r²SCAN predicts that cubic MgRhCuAg (F-43m) has an ε_1 at 633 nm of -7.5 and an ε″(633 nm) of 16.

r²SCAN gives tetragonal CaYZnIn (P4mm) an unscreened Drude plasma frequency ħω_p of 4.41 eV, a minimum Drude plasma frequency over polarization directions of 3.79 eV, an energy of the lowest-lying plasmon of 12.07 eV, a solar absorptance of an opaque sample of 42 %, a luminous transmittance of a 10 nm thick film of 22 % and a hyperbolic bandwidth of 0.00 eV.

r2SCAN+U gives tetragonal Mg14CoVO16 (P4/mmm) an electric field gradient V_zz at Co of 10.7 ×10²¹ V/m², a Co quadrupolar asymmetry parameter η_Q of 0.06, an abs(C_Q) for Co of 109 MHz, a maximum cobalt nuclear quadrupole resonance (NQR) frequency of 23.3 MHz, an electric field gradient V_zz at V of -0.88 ×10²¹ V/m² and a V quadrupolar asymmetry parameter η_Q of 0.01.

GW (G0W0@r2SCAN) gives alpha-tin monosulfide (Pnma) a computed band gap of 1.38 eV. When SnS (Pnma) is measured, the band gap is 1.11 eV (orthorhombic, single crystal, 77 K, indirect, optical absorption).